DFT results

Compound, Case, Theory, Lowest Wiberg bond order from Cu to the ligand's amine N, Highest Wiberg bond order from Cu to the ligand's amine N, Lowest Wiberg index between copper and an aqua ligand, Highest WBI among the Cu–H2O bonds
aqueous [Cu(C4H13N3)(H2O)2]²⁺, "square pyramidal, doublet, ligand bound by 3 amine N; ligand, in any protonation state: diethylenetriamine", ωB97M-V/SMD//B3LYP-D4 with no outer waters, 0.24, 0.27, 0.07, 0.15